Calculated properties

Compound	Space group	Case	Method	Remark	Result
MgGa2Al2	I4/mmm	(100) surface, 6.2 Å film	r2SCAN+SOC	doubtful	work function 4.45 eV
Ta2Pd	P4/nmm	(100) surface, 8.2 Å film	HSE06 hybrid DFT	doubtful: it includes the strain energy of another functional's geometry	surface energy 2.74 J/m²
ZnRhIrSi(110) slab	F$\bar{4}$3m	10.4 Å film	r2SCAN meta-GGA	-	density of states within about 0.2 eV of the Fermi level 0.362 states/eV per atom
InPt$_4$	-	(100) surface slab, about 9 Å thick ({310} on the underlying cubic axes), with Ir for the outermost Pt	TM	-	work function 4.88 eV